{"compound": "CaLaCo4P4", "space_group": "P4/mmm", "system": "neutral Ca vacancy, 40-atom cell, from the pure elements", "method": "r2SCAN+rVV10", "remark": "doubtful: it includes the strain energy of another functional's geometry", "defect formation enthalpy ΔHf [eV]": 3.59}
{"compound": "Li₂Cu₆ZrTiTe₈", "space_group": "F4̄3m, cubic", "method": "PET-MAD-S 1.6 (machine-learned potential)", "enthalpy of formation [eV atom⁻¹]": -0.56}
{"compound": "Ba₂AgLiTe₂F₂", "space_group": "P4̄m2, tetragonal", "method": "hybrid DFT (HSE06)", "V/N [Å³/atom]": 25.0}
{"compound": "BaLa₂S₄", "space_group": "Cmcm, orthorhombic", "system": "neutral fluorine interstitial (Fᵢ), 28 atoms per supercell", "method": "N12", "remark": "doubtful: the moment doesn't fit the electron count, so bands are partly filled on this k-mesh", "computed maximum gap around the Fermi energy [eV]": 1.895, "computed HOMO-LUMO gap [eV]": 0.000}
{"compound": "PdTl₂Cl₆", "space_group": "Fm3̄m, cubic", "method": "DFT (r2SCAN)", "V/N [Å³/atom]": 26.1}
{"compound": "Bi₃AsS₃", "space_group": "P2₁/m, monoclinic", "method": "hybrid DFT (HSE06)", "computed direct gap Eg,dir [eV]": 0.957}
{"compound": "CdZn₃Se₂Te₂", "space_group": "P3m1, trigonal", "method": "hybrid DFT (HSE06)", "unit-cell edge length a [angstrom]": 4.246, "c-axis length [angstrom]": 14.09, "volumetric mass density [g cm⁻³]": 5.447, "mean nearest-neighbour distance [angstrom]": 2.567, "shortest interatomic contact [angstrom]": 2.470}
{"compound": "CaAuSb(101̄0) slab", "space_group": "P6₃mc, hexagonal", "system": "8.1-Å-thick slab", "method": "DFT (PBEsol)", "electron affinity (EA) [eV]": 4.20}
{"compound": "Sc₃NiCu₂", "space_group": "Cmmm, orthorhombic", "method": "DFT (PBEsol)", "lowest ω_opt(Γ) (< 0 if imaginary) [1/cm]": 47.86}
{"compound": "KTl", "space_group": "P63/mmc", "system": "(10-10) surface, 13.9 Å film", "method": "DFT (r2SCAN)", "surface formation energy [J/m^2]": 0.36}
{"compound": "Cr₃Mn₃Te₈", "space_group": "R3̄m, rhombohedral", "system": "magnesium-for-manganese substitution (Mg(Mn)) (6-fold site), 1 in every 6 substituted", "method": "DFT (PBEsol)", "substitutional energy [eV]": -1.52}
{"compound": "FePd₅(010) slab", "space_group": "Cmmm, orthorhombic", "system": "11.4-Å-thick slab", "method": "hybrid DFT (HSE06)", "work function φ [eV]": 4.82}
{"compound": "VMoRu", "space_group": "P4/nmm", "method": "DFT (PBEsol)", "elastic stiffness constant C33 [GPa]": 401.3, "elastic stiffness constant C44 [GPa]": 94.29, "ν_VRH": 0.317, "polycrystalline longitudinal sound velocity [km/s]": 6.429, "aggregate shear-wave velocity VS [km/s]": 3.330, "ΘD (elastic) [K]": 461.1}
{"compound": "Sr₂Rh₅Zn₅", "space_group": "Pmmm, orthorhombic", "system": "neutral rhodium-on-zinc antisite defect (Rh(Zn)) (next to 4 Rh and 4 Zn), 24 atoms per supercell", "method": "hybrid DFT (HSE06)", "DOS near EF (about ±0.4 eV) [states/eV per atom]": 0.404}
{"compound": "CuNb₂Sb₃", "space_group": "P4̄m2, tetragonal", "method": "PBEsol+DMFT", "largest long-lived d-shell local moment in the paramagnetic state [μ_B]": 0.171, "largest instantaneous d-shell magnetic moment [μ_B]": 1.766, "quasiparticle mass renormalization": 1.129}
{"compound": "Hf2ZrTi2S10", "space_group": "P-3m1", "system": "neutral F interstitial, 45-atom cell, from the pure elements", "method": "r2SCAN+rVV10+SOC", "remark": "doubtful: it includes the strain energy of another functional's geometry", "defect formation enthalpy ΔHf [eV]": -1.11}